Simulation summary

Crystal & Space group & Case & Functional & Remark & Result \\
\hline
HfMo2O8 & P-3m1 & - & rVV10 & doubtful: it relaxed to a cell whose proportions differ from the given one's by over 8% & directionally averaged hole effective mass (harmonic mean) 2.905 m0; C$_{11}$ 65.04 GPa; C$_{12}$ 124.1 GPa; C$_{13}$ 23.93 GPa; C$_{33}$ 13.14 GPa \\
Mg5CdTe6 & P31m & - & r2SCAN meta-GGA & - & wavenumber of the lowest-lying optical phonon at the Brillouin zone centre (negative if imaginary) 38.38 cm-1; direction-averaged optical dielectric constant 5.270; zero-frequency electronic refractive index (directional average) 2.296; double refraction (n$_e$ − n$_o$) 0.019 \\
Sn3S4Se2 & C2/m & -4.5% uniaxial strain along [010], other dimensions held & mBEEF & - & computed bandgap energy 0.88 eV \\
Cd$_4$SnSe$_5$ & I4/mmm & +1% uniaxial strain along [110] & MS1 & - & DOS within ~0.2 eV of E$_F$ 0.156 states/eV per atom \\
Mg$_4$La & I4/m & - & DFT-LDA & - & E$_{form}$ -0.05 eV atom⁻¹ \\
ordered Cd$_{0.2}$Zn$_{0.8}$Te & R3m & - & vdW-DF-cx & - & average volume per atom 29.5 A^3/atom \\
B$_4$PAs$_2$Sb & R3m & - & r2SCAN meta-GGA & without LO-TO splitting & highest phonon wavenumber at q = 0 (without LO–TO splitting) 781 cm-1 \\
AgCuAl6 & P4/mmm & - & MACE-MPA-0 (machine-learned potential) & - & average volume per atom 15.9 A^3/atom \\
Ti$_6$Ga$_2$P & P$\bar{6}$2m & - & MS2 & doubtful: it includes the strain energy of another functional's geometry & E$_{form}$ -0.69 eV atom⁻¹ \\
CaZnPH & R$\bar{3}$m & - & DFT (PBEsol) & - & wavenumber of the lowest-lying optical phonon at the Brillouin zone centre (negative if imaginary) 93.82 cm-1 \\
BaEu$_4$Y & P4/mmm & - & DFT (PBEsol) & - & wavenumber of the lowest-lying optical phonon at the Brillouin zone centre (negative if imaginary) 33.83 cm-1 \\
CdCN2 & R-3m & +3% shear strain between [0001] and [11-20] & N12 & - & energy relative to the unstrained structure 0.658 meV per atom; shear component of the stress tensor 0.489 GPa \\
Na$_2$AuPO$_4$ & I$\bar{4}$2m & on the lattice of Na2AgPO4 & DFT (PBEsol) & - & wavenumber of the lowest-lying optical phonon at the Brillouin zone centre (negative if imaginary) -89.38 cm-1 \\
indium monosulfide & Pnnm & -3.6% biaxial strain in the (100) plane, other dimensions held & vdW-DF2 & - & energy relative to the unstrained structure 20.52 meV per atom; half-trace of the in-plane stress tensor (compression negative) -3.454 GPa \\
Al$_2$LaInSi & I4mm & - & DFT (PBEsol) & - & DOS within ~0.2 eV of E$_F$ 0.438 states/eV per atom; polycrystalline shear modulus in the Voigt-Reuss-Hill approximation 17.14 GPa; E$_{Hill}$ 47.68 GPa; C$_{11}$ 82.81 GPa; C$_{12}$ 70.51 GPa; C$_{13}$ 61.72 GPa \\
hcp Al & P63/mmc & -1.6% uniaxial strain along [0001] & HISS & - & wavenumber of the lowest-lying optical phonon at the Brillouin zone centre (negative if imaginary) 159.5 cm-1 \\
Mg$_2$ZnSeTe$_2$ & I$\bar{4}$m2 & - & PET-MAD-S 1.6 (machine-learned potential) & - & C$_{44}$ 25.15 GPa; ν$_{VRH}$ 0.315; longitudinal wave speed c$_L$ in a polycrystal 3.999 km s⁻¹; speed of sound (shear waves, polycrystal) 2.078 km s⁻¹; Debye temperature from elastic constants 224.2 K \\
Hf2CoPdGe2 & P3m1 & - & DFT (PBEsol) & - & bulk modulus 163 GPa \\
Ta$_2$WSiC$_4$ & P3m1 & - & HSE06 hybrid DFT & - & DOS within ~0.2 eV of E$_F$ 0.351 states/eV per atom; polycrystalline shear modulus in the Voigt-Reuss-Hill approximation 71.43 GPa; E$_{Hill}$ 194.5 GPa; C$_{11}$ 348.6 GPa; C$_{12}$ 155.4 GPa; C$_{13}$ 171.0 GPa \\
SnZn$_3$Se$_2$STe & Cm & - & PET-MAD-S 1.6 (machine-learned potential) & - & E$_{form}$ -0.60 eV atom⁻¹ \\
NaSr$_2$InI$_4$Br$_2$ & P1 & - & r2SCAN meta-GGA & - & electron effective mass m* 0.98 m0 \\
Cs$_2$AlH$_5$ & P4/mmm & - & HSE06 hybrid DFT & - & computed bandgap energy 3.17 eV \\
Mg$_3$RhGa$_2$ & Immm & -2% uniaxial strain along [100] & MACE-MPA-0 (machine-learned potential) & doubtful: it relaxed to a cell whose proportions differ from the given one's by over 8% & average volume per atom 18.2 A^3/atom \\
ordered Mg$_{0.5}$Zn$_{0.5}$S & I$\bar{4}$2d & - & PET-MAD-S 1.6 (machine-learned potential) & - & average volume per atom 21.1 A^3/atom \\